transition-state theory on optB88-vdW//r2SCAN+rVV10 run on clean tungsten (110) surface, reaction Hf(NMe2)4 → Hf(NMe2)3* + NMe2* (Hf(NMe2)4 = tetrakis(dimethylamido)hafnium) at a full inhibitor layer of (dimethylamino)dimethyl(octyl)silane (bound by SiMe2(nOct)(NMe2) → SiC11H26N* + CH3*; 1.3 per nm²), 1.48 nm² slab cell, gas phase at 10 Pa (remark: not checked against measurements; an unconfirmed saddle; its electronic state is in doubt; the inhibitors move aside, over an unknown barrier; with estimated vibrations) finished: log10 of the forward rate constant from the adsorbed state (s⁻¹) at 250 °C = -11.2
optB88-vdW//r2SCAN+rVV10 run on clean TiN(100) surface, reaction C12H28NSi* + H2 → SiMe2(nOct)(NMe2) + H* at a full inhibitor layer of (dimethylamino)dimethyl(octyl)silane (bound by SiMe2(nOct)(NMe2) → SiC12H28N* + ½ H2; 1.1 per nm²), lateral cell area: 1.78 nm² (remark: r2SCAN+rVV10 missed its lab check on layers' densities and losses; crowded by its periodic images; the reference surface relaxed to a lower form) finished: activation barrier from the adsorbed state = 0.71 eV, transition-state energy relative to the separated reactants = 0.68 eV
transition-state theory on r2SCAN+rVV10 run on amorphous HfO2 with 6.7 OH per nm², (cyclopentadienyl)tris(dimethylamido)hafnium adsorbed on a full inhibitor layer of 1-hexyne (bound by BuCCH + OH* → C6H9* + H2O; 5.0 per nm²), less one molecule per cell,, 1.19 nm² cell (remark: not checked against measurements; one patch of a glass that a learned potential made; with estimated vibrations) finished: activation energy of non-dissociative desorption at 250 °C (Arrhenius) = 0.75 eV, log₁₀ of the Arrhenius prefactor for desorption of the intact molecule, in s⁻¹, at 250 °C = 19.1, log10[k_des,mol (s⁻¹)] at 150 °C = 10.1, log10[k_des,mol (s⁻¹)] at 250 °C = 11.8, log10[k_des,mol (s⁻¹)] at 350 °C = 13.0
transition-state theory on r2SCAN+rVV10 run on a-Al2O3 with 7.2 F/nm², reaction F* + HfCl4 → Cl* + HfFCl3 at a full inhibitor layer of (dimethylamino)trimethylsilane (bound by SiMe3(NMe2) → SiMe3(NMe2)*; 0.9 per nm²), 1.11 nm² slab cell, gas phase at 10 Pa (remark: not checked against measurements; one patch of a glass that a learned potential made; the slab has a lower form; with estimated vibrations) finished: k_B T² d ln k_des/dT for the gaseous product at 250 °C = 1.32 eV, log10(A_des / s⁻¹) for the gaseous product at 250 °C = 17.7, log10 of the first-order rate constant for desorption of the gaseous product in s⁻¹ at 250 °C = 5.0
optB88-vdW//r2SCAN+rVV10 run on clean ruthenium (0001) surface, reaction Co(CO)3(NO) → Co(CO)2(NO)* + CO*, lateral cell area: 1.01 nm² (remark: not checked against measurements) finished: energy change from isolated reactants to adsorbed products, surface annealed = -3.55 eV
transition-state theory on r2SCAN+rVV10 run on amorphous TiO2 with 4.1 OH per nm², carrying the product of O-H* + Ru(chd)(CO)3 → O-Ru(CO)3(chd·H)*, reaction Ru(CO)3(chd·H)* + H2 → RuH(CO)3* + chd·H2, 1.46 nm² slab cell, gas phase at 10 Pa (remark: not checked against measurements; one patch of a glass that a learned potential made) finished: log10 of the net turnover frequency in s⁻¹ at 150 °C, neglecting competing reactions = -8.5, log10 of the net turnover frequency in s⁻¹ at 250 °C, neglecting competing reactions = -6.2, log10 of the net turnover frequency in s⁻¹ at 350 °C, neglecting competing reactions = -4.7, log10 of the net turnover frequency in s⁻¹ at 450 °C, neglecting competing reactions = -3.6
r2SCAN+rVV10 run on low-cristobalite SiO2(101) carrying 4.9 surface-bound OCH3 species per nm², MoOCl4 adsorbed, lateral cell area: 1.63 nm² finished: change in the surface-normal dipole moment per cell on adsorption, positive if its positive end is on the vacuum side = -0.51 e Å, adsorption-energy ZPE correction = 0.02 eV, entropy change on adsorption (harmonic approximation, 250 °C, 1 bar) = -180 J/(mol K)
r2SCAN+rVV10 run on clean cobalt (0001) surface, reaction C4H7O* + H2 → butanal + H* at a full inhibitor layer of butanal (bound by butanal → C4H7O* + ½ H2; 6.1 per nm²), lateral cell area: 1.47 nm² (remark: the reference surface relaxed to a lower form; the surface rearranged as it relaxed) finished: Bader partial charge on the reacting C atom in the transition-state structure = 0.36 e, Bader partial charge on the reacting O atom in the transition-state structure = -1.13 e
transition-state theory on r2SCAN+rVV10 run on clean molybdenum (110) surface, reaction MoF6 → MoF4* + F* + F* at a full inhibitor layer of acetylacetone (enol) (bound by Hacac → C5H7O2* + ½ H2; 3.3 per nm²), 1.54 nm² slab cell, gas phase at 10 Pa (remark: not checked against measurements; each molecule is taken to wait as the bound ion; the adsorbed precursor is ionized, so this holds only at about one per cell; the inhibitors move aside, over an unknown barrier; the product can fall back, so it assumes a further step that takes 1 s; with estimated vibrations) finished: log10 of the net turnover frequency in s⁻¹ at 250 °C, neglecting competing reactions = 1.6, log10 of the net turnover frequency in s⁻¹ at 400 °C, neglecting competing reactions = 0.9, log10 of the net turnover frequency in s⁻¹ at 550 °C, neglecting competing reactions = -1.1
transition-state theory on r2SCAN+rVV10 run on clean copper (111) surface, reaction [C5H7O2]* + Ru(chd)(CO)3 → [C5H7O2]Ru(chd)(CO)2* + CO (Ru(chd)(CO)3 = tricarbonyl(1,3-cyclohexadiene)ruthenium) at a full inhibitor layer of acetylacetone (enol) (bound by Hacac → C5H7O2* + ½ H2; 2.7 per nm²), less one molecule per cell,, 1.48 nm² slab cell, gas phase at 10 Pa (remark: not checked against measurements; from a constrained structure, not a true saddle; with estimated vibrations) finished: log10(ν / s⁻¹) of the reaction out of the adsorbed state at 250 °C = 13.1, log10 of the forward rate constant from the adsorbed state (s⁻¹) at 250 °C = 1.7
transition-state theory on r2SCAN+rVV10 run on clean rhodium (111) surface, reaction MoCl5 → MoCl4* + Cl* at a full inhibitor layer of aniline (bound by aniline → C6H6N* + ½ H2; 3.0 per nm²), less one molecule per cell,, 0.99 nm² slab cell, gas phase at 10 Pa (remark: not checked against measurements; other bonds change too; r2SCAN+rVV10's magnetism here may be an artefact; the inhibitors move aside, over an unknown barrier; the product can fall back, so it assumes a further step that takes 1 s; with estimated vibrations) finished: log10 of the net turnover frequency in s⁻¹ at 250 °C, neglecting competing reactions = 2.8, log10 of the net turnover frequency in s⁻¹ at 400 °C, neglecting competing reactions = 2.3, log10 of the net turnover frequency in s⁻¹ at 550 °C, neglecting competing reactions = 2.0
optB88-vdW//r2SCAN+rVV10 run on clean platinum (111) surface, tetrakis(dimethylamido)hafnium adsorbed on a full inhibitor layer of butanal (bound by butanal → C4H7O* + ½ H2; 5.4 per nm²), lateral cell area: 1.67 nm² (remark: not checked against measurements; the reference layer relaxed to a lower form) finished: molecular adsorption energy (negative if bound) = -0.81 eV